wurtzite AlN co-doped with Sr (4.17% of cation sites) and Sn (4.17% of cation sites), fully relaxed, one Al44Sr2Sn2N48 SQS, uniform switching through the layered hexagonal (P6_3/mmc) structure; DFT (PBEsol) (remark: the same calculation in r2SCAN+rVV10 missed its lab check; real films switch at far lower fields); intrinsic Ec from the steepest slope of the path (forward): 28.1 MV/cm; intrinsic switching field from the maximum slope of the energy path, backward: 28.5 MV/cm
polar o-Hf0.5Zr0.5O2 with 3.12% of the cations replaced by Ge, σ = 0, Zr16Hf15GeO64 SQS (one configuration), homogeneous P reversal through P4_2/nmc; r2SCAN+rVV10 (remark: this method missed its lab check; real films switch at far lower fields); intrinsic Ec from the steepest slope of the path (forward): 11.6 MV/cm; intrinsic switching field from the maximum slope of the energy path, backward: 11.1 MV/cm
o-Hf0.25Zr0.75O2 (Pca2₁, polar) with 6.25% of O sites vacant and uncompensated, zero external stress, single Zr24Hf8O60 SQS cell, concerted ferroelectric switching by O migration across the cation layers via Pbcm; r2SCAN+rVV10 (remark: this method missed its lab check; real films switch at far lower fields); intrinsic Ec from the steepest slope of the path (forward): 12.1 MV/cm; intrinsic switching field from the maximum slope of the energy path, backward: 11.2 MV/cm
Hf0.5Zr0.5O2 (polar orthorhombic Pca2₁) doped with Ga on 6.25% of the cation sublattice and charge-balanced by vacancies on 1.56% of O sites, biaxially strained (+1%) (001) film, single Hf15Zr15Ga2O63 SQS, coherent polarization reversal, O-crossing path through Pbcm (cation planes traversed); r2SCAN+rVV10 (remark: this method missed its lab check; real films switch at far lower fields); intrinsic Ec from the steepest slope of the path (forward): 16.9 MV/cm; intrinsic switching field from the maximum slope of the energy path, backward: 15.2 MV/cm
o-HfO2 (Pca21) with 6.25 cation % La filled layer by layer into adjacent cation planes stacked along [001] and compensating vacancies at 1.56% of the O positions, stress-free Hf30La2O63 supercell, uniform polarization switching with interchange of the polar and nonpolar layers; DFT (PBEsol) (remark: the same calculation in r2SCAN+rVV10 missed its lab check; real films switch at far lower fields); intrinsic Ec from the steepest slope of the path (forward): 14.3 MV/cm; intrinsic switching field from the maximum slope of the energy path, backward: 13.7 MV/cm
HfO2 (polar orthorhombic Pca2₁) doped with B on 6.25% of the cation sublattice and charge-balanced by vacancies on 1.56% of O sites, zero external stress, single Hf30B2O63 SQS cell, concerted ferroelectric switching by O migration across the cation layers via Pbcm; DFT-LDA (remark: the same calculation in r2SCAN+rVV10 missed its lab check; real films switch at far lower fields); intrinsic Ec from the steepest slope of the path (forward): 41.3 MV/cm; intrinsic switching field from the maximum slope of the energy path, backward: 25.2 MV/cm
wurtzite GaN with Lu on 8.33% of the cation sites, (0001) film at 0% biaxial strain, one quasi-random Ga44Lu4N48 cell, uniform polarization reversal through the layered hexagonal structure; r2SCAN+rVV10 (remark: this method missed its lab check; real films switch at far lower fields); intrinsic Ec from the steepest slope of the path (forward): 41.4 MV/cm; intrinsic switching field from the maximum slope of the energy path, backward: 41.5 MV/cm
Y/Nb co-substituted Pca2₁ HfO2 (Y on 6.25% of cation sites, Nb on 6.25% of cation sites), σ = 0, Hf28Y2Nb2O64 SQS (one configuration), homogeneous P reversal through P4_2/nmc; DFT-LDA (remark: the same calculation in r2SCAN+rVV10 missed its lab check; real films switch at far lower fields); intrinsic Ec from the steepest slope of the path (forward): 15.5 MV/cm; intrinsic switching field from the maximum slope of the energy path, backward: 16.4 MV/cm
wurtzite-structure Al0.67Sc0.33N with 12.5% of its cation sites occupied by Lu, fully relaxed, one Al26Sc16Lu6N48 SQS, uniform switching through the layered hexagonal (P6_3/mmc) structure; r2SCAN+rVV10 (remark: this method missed its lab check; real films switch at far lower fields); intrinsic Ec from the steepest slope of the path (forward): 10.3 MV/cm; intrinsic switching field from the maximum slope of the energy path, backward: 10.0 MV/cm
La/Nb co-substituted Pca2₁ Hf0.5Zr0.5O2 (La on 12.5% of cation sites, Nb on 12.5% of cation sites), zero external stress, one special quasi-random Hf12Zr12La4Nb4O64 cell, domain-wall-free switching with interchange of the spacer and polar layers; DFT-LDA (remark: the same calculation in r2SCAN+rVV10 missed its lab check; real films switch at far lower fields); intrinsic Ec from the steepest slope of the path (forward): 6.8 MV/cm; intrinsic switching field from the maximum slope of the energy path, backward: 10.4 MV/cm
HfO2 (polar orthorhombic Pca2₁) doped with Ca on 3.12% of the cation sublattice and charge-balanced by vacancies on 1.56% of O sites, biaxially strained (-2%) (001) film, single Hf31CaO63 SQS, coherent polarization reversal, O-crossing path through Pbcm (cation planes traversed); DFT (PBEsol) (remark: the same calculation in r2SCAN+rVV10 missed its lab check; real films switch at far lower fields); intrinsic Ec from the steepest slope of the path (forward): 21.7 MV/cm; intrinsic switching field from the maximum slope of the energy path, backward: 21.6 MV/cm
polar orthorhombic (Pca21) ZrO2 with Nb on 12.5% of the cation sites and compensating vacancies on 3.12% of the cation sites, stress-free, one quasi-random Zr27Nb4O64 cell, uniform polarization reversal with the polar and spacer layers swapping roles; DFT (PBEsol) (remark: the same calculation in r2SCAN+rVV10 missed its lab check; real films switch at far lower fields); intrinsic Ec from the steepest slope of the path (forward): 9.9 MV/cm; intrinsic switching field from the maximum slope of the energy path, backward: 6.9 MV/cm
polar orthorhombic (Pca2_1) Hf0.5Zr0.5O2, Gd on 6.25% of cation sites, Ce on 3.12% of cation sites, compensating O vacancies on 1.56% of O sites, σ = 0, Zr15Hf14Gd2CeO63 SQS (one configuration), homogeneous P reversal through P4_2/nmc; r2SCAN+rVV10 (remark: this method missed its lab check; real films switch at far lower fields); intrinsic Ec from the steepest slope of the path (forward): 10.0 MV/cm; intrinsic switching field from the maximum slope of the energy path, backward: 6.1 MV/cm
polar orthorhombic (Pca21) ZrO2 with La on 3.12% of the cation sites, Y on 3.12% of the cation sites and compensating vacancies on 1.56% of the O sites, stress-free, one quasi-random Zr30LaYO63 cell, uniform polarization reversal with oxygen crossing the cation planes, through Pbcm; DFT-LDA (remark: the same calculation in r2SCAN+rVV10 missed its lab check; real films switch at far lower fields); intrinsic Ec from the steepest slope of the path (forward): 14.9 MV/cm; intrinsic switching field from the maximum slope of the energy path, backward: 15.4 MV/cm
polar o-HfO2 with 6.25% of the cations replaced by Si, film orientation (111), biaxial strain +1%, one Hf30Si2O64 SQS, switching path: uniform, polar ↔ spacer layer swap; DFT-LDA (remark: the same calculation in r2SCAN+rVV10 missed its lab check; real films switch at far lower fields); intrinsic Ec from the steepest slope of the path (forward): 12.7 MV/cm; intrinsic switching field from the maximum slope of the energy path, backward: 12.7 MV/cm
ZrO2 (polar orthorhombic Pca2₁) doped with Gd on 6.25% of the cation sublattice and charge-balanced by vacancies on 1.56% of O sites, biaxially strained (+1%) (001) film, single Zr30Gd2O63 SQS, coherent polarization reversal, O-crossing path through Pbcm (cation planes traversed); DFT-LDA (remark: the same calculation in r2SCAN+rVV10 missed its lab check; real films switch at far lower fields); intrinsic Ec from the steepest slope of the path (forward): 16.2 MV/cm; intrinsic switching field from the maximum slope of the energy path, backward: 14.7 MV/cm
Hf0.5Zr0.5O2 (polar orthorhombic Pca2₁) doped with Ca on 3.12% of the cation sublattice and charge-balanced by vacancies on 1.56% of O sites, biaxially strained (-1%) (001) film, single Zr16Hf15CaO63 SQS, coherent polarization reversal, O-crossing path through Pbcm (cation planes traversed); r2SCAN+rVV10 (remark: this method missed its lab check; real films switch at far lower fields); intrinsic Ec from the steepest slope of the path (forward): 17.7 MV/cm; intrinsic switching field from the maximum slope of the energy path, backward: 19.4 MV/cm
Hf0.5Zr0.5O2 (polar orthorhombic Pca2₁) doped with Sc on 12.5% of the cation sublattice and charge-balanced by vacancies on 3.12% of O sites, σ = 0, Hf14Zr14Sc4O62 SQS (one configuration), homogeneous P reversal through P4_2/nmc; r2SCAN+rVV10 (remark: this method missed its lab check; real films switch at far lower fields); intrinsic Ec from the steepest slope of the path (forward): 5.5 MV/cm; intrinsic switching field from the maximum slope of the energy path, backward: 5.2 MV/cm
ZrO2 (polar orthorhombic Pca2₁) doped with Y on 6.25% of the cation sublattice and charge-balanced by vacancies on 1.56% of O sites, (001) film, -3% biaxial strain, Zr30Y2O63 SQS cell, homogeneous polarization switching via the tetragonal phase; DFT (PBEsol) (remark: the same calculation in r2SCAN+rVV10 missed its lab check; real films switch at far lower fields); intrinsic Ec from the steepest slope of the path (forward): 8.8 MV/cm; intrinsic switching field from the maximum slope of the energy path, backward: 7.6 MV/cm
Y-substituted polar orthorhombic HfO2 with Y on 6.25% of cation sites, having compensating vacancies on 1.56% and uncompensated vacancies on 1.56% of its O sites, zero external stress, single Hf30Y2O62 SQS cell, concerted ferroelectric switching by O migration across the cation layers via Pbcm; DFT (PBEsol) (remark: the same calculation in r2SCAN+rVV10 missed its lab check; real films switch at far lower fields); intrinsic Ec from the steepest slope of the path (forward): 19.3 MV/cm; intrinsic switching field from the maximum slope of the energy path, backward: 17.5 MV/cm
polar orthorhombic (Pca21) HfO2 with Al on 12.5% of the cation sites and compensating vacancies on 3.12% of the O sites, with the dopants filling adjacent cation planes in turn, normal to the polar phase's b axis, stress-free, Hf28Al4O62 cell, uniform polarization reversal through the tetragonal structure; r2SCAN meta-GGA (remark: the same calculation in r2SCAN+rVV10 missed its lab check; the tetragonal structure is distorted; real films switch at far lower fields); intrinsic Ec from the steepest slope of the path (forward): 31.4 MV/cm; intrinsic switching field from the maximum slope of the energy path, backward: 14.2 MV/cm
wurtzite AlN with Ca on 4.17% of the cation sites and O on 4.17% of the anion sites, stress-free, one quasi-random Al46Ca2N46O2 cell, uniform polarization reversal through the layered hexagonal structure; r2SCAN meta-GGA (remark: the same calculation in r2SCAN+rVV10 missed its lab check; real films switch at far lower fields); intrinsic Ec from the steepest slope of the path (forward): 29.6 MV/cm; intrinsic switching field from the maximum slope of the energy path, backward: 30.2 MV/cm
Ti,C-codoped wurtzite Al0.67Sc0.33N with 2.08% of the cation sites occupied by Ti and 2.08% of the anion sites by C, fully relaxed, one Al31Sc16TiCN47 SQS, uniform switching through the layered hexagonal (P6_3/mmc) structure; r2SCAN+rVV10 (remark: this method missed its lab check; real films switch at far lower fields); intrinsic Ec from the steepest slope of the path (forward): 11.9 MV/cm; intrinsic switching field from the maximum slope of the energy path, backward: 11.5 MV/cm
wurtzite-structure AlN with 8.33% of its cation sites occupied by B, Al44B4N48 SQS (one configuration), (0001) film strained biaxially by 0%, homogeneous +P to -P or reverse switching through the layered hexagonal structure; r2SCAN meta-GGA (remark: the same calculation in r2SCAN+rVV10 missed its lab check; real films switch at far lower fields); intrinsic Ec from the steepest slope of the path (forward): 36.3 MV/cm; intrinsic switching field from the maximum slope of the energy path, backward: 36.7 MV/cm
polar orthorhombic (Pca21) HfO2 with Al on 6.25% of the cation sites and compensating vacancies on 1.56% of the O sites, stress-free, one quasi-random Hf30Al2O63 cell, uniform polarization reversal with oxygen crossing the cation planes, through Pbcm; DFT-LDA (remark: the same calculation in r2SCAN+rVV10 missed its lab check; real films switch at far lower fields); intrinsic Ec from the steepest slope of the path (forward): 19.9 MV/cm; intrinsic switching field from the maximum slope of the energy path, backward: 17.3 MV/cm
wurtzite-structure Al0.75Sc0.25N with 16.7% of its cation sites occupied by Y, Al28Sc12Y8N48 SQS (one configuration), (0001) film strained biaxially by +3%, homogeneous +P to -P or reverse switching through the layered hexagonal structure; r2SCAN meta-GGA (remark: the same calculation in r2SCAN+rVV10 missed its lab check; real films switch at far lower fields); intrinsic Ec from the steepest slope of the path (forward): 12.8 MV/cm; intrinsic switching field from the maximum slope of the energy path, backward: 13.4 MV/cm
polar o-ZrO2 with 6.25% of the cations replaced by Ti, biaxially strained (+1%) (001) film, single Zr30Ti2O64 SQS, coherent polarization reversal, O-crossing path through Pbcm (cation planes traversed); r2SCAN+rVV10 (remark: this method missed its lab check; real films switch at far lower fields); intrinsic Ec from the steepest slope of the path (forward): 12.9 MV/cm; intrinsic switching field from the maximum slope of the energy path, backward: 13.0 MV/cm
wurtzite GaN with B on 16.7% of the cation sites, (0001) film at +1% biaxial strain, one quasi-random Ga40B8N48 cell, uniform polarization reversal through the layered hexagonal structure; DFT-LDA (remark: the same calculation in r2SCAN+rVV10 missed its lab check; real films switch at far lower fields); intrinsic Ec from the steepest slope of the path (forward): 39.1 MV/cm; intrinsic switching field from the maximum slope of the energy path, backward: 37.8 MV/cm
Lu/Nb co-substituted Pca2₁ HfO2 (Lu on 3.12% of cation sites, Nb on 3.12% of cation sites), zero external stress, one special quasi-random Hf30LuNbO64 cell, domain-wall-free switching with interchange of the spacer and polar layers; DFT-LDA (remark: the same calculation in r2SCAN+rVV10 missed its lab check; another path to the same state is lower; real films switch at far lower fields); intrinsic Ec from the steepest slope of the path (forward): 20.8 MV/cm; intrinsic switching field from the maximum slope of the energy path, backward: 21.0 MV/cm
wurtzite-structure Al0.67Sc0.33N with 8.33% of its cation sites occupied by In, fully relaxed, one Al28Sc16In4N48 SQS, uniform switching through the layered hexagonal (P6_3/mmc) structure; r2SCAN+rVV10 (remark: this method missed its lab check; real films switch at far lower fields); intrinsic Ec from the steepest slope of the path (forward): 14.0 MV/cm; intrinsic switching field from the maximum slope of the energy path, backward: 14.4 MV/cm
ZrO2 (polar orthorhombic Pca2₁) doped with Al on 6.25% of the cation sublattice and charge-balanced by vacancies on 1.56% of O sites, biaxially strained (+1%) (111) film, single Zr30Al2O63 SQS, coherent polarization reversal, O-crossing path through Pbcm (cation planes traversed); DFT-LDA (remark: the same calculation in r2SCAN+rVV10 missed its lab check; real films switch at far lower fields); intrinsic Ec from the steepest slope of the path (forward): 16.7 MV/cm; intrinsic switching field from the maximum slope of the energy path, backward: 15.4 MV/cm
wurtzite AlN with In on 33.3% of the cation sites, (0001) film at -1% biaxial strain, one quasi-random Al32In16N48 cell, uniform polarization reversal through the layered hexagonal structure; DFT-LDA (remark: the same calculation in r2SCAN+rVV10 missed its lab check; real films switch at far lower fields); intrinsic Ec from the steepest slope of the path (forward): 46.9 MV/cm; intrinsic switching field from the maximum slope of the energy path, backward: 47.1 MV/cm